Simulation summary

At the r2SCAN meta-GGA level, BaSrAsI in R3m shows a volumetric mass density of 4.53 g/cc, a formation energy ΔEcp relative to the most competing phases of 6 meV per atom and a cohesion energy of 3.72 eV per atom.
At the HSE06 hybrid DFT level, cubic K2TlAgF6 in Fm-3m shows a calculated minimum direct band gap of 1.90 eV.
According to r2SCAN meta-GGA, SrAlGeH in P3m1 (element: H) has an energy above hull (E_hull) of the H-free host framework of -2 meV per atom.
According to r2SCAN meta-GGA, KAlICl3 in P212121 has a magnetization M of 0.00 Bohr magnetons per atom.